Calculated properties

Compound & Case & Theory & Remark & Result \\
\hline
CCCHCHCCO adsorbed on Mo(111) & - & rev-vdW-DF2 & - & net Bader charge on the adsorbate -3.16 e; work function change on adsorption (one adsorbate per 1.2 nm²) 0.11 eV; highest harmonic wavenumber of the adsorbate 3056 cm-1 \\
EtSH adsorbed on amorphous SiO2 with 4.1 OH per nm² & coverage 0.69 per nm², intact & r²SCAN+rVV10 & one small patch, and a learned potential made the glass; the surface is metastable, as it has a lower form & net Bader charge on the adsorbate 0.07 e; vacuum level shift on adsorption 0.14 eV \\
Ru(acac)3 adsorbed on H-precovered Ru(0001) (7.5 H/nm²) & 1.59 nm² cell, acac: acetylacetonate & rev-vdW-DF2 & - & net Bader charge on the adsorbate -1.08 e; work function change on adsorption -1.41 eV; highest harmonic wavenumber of the adsorbate 3112 cm-1 \\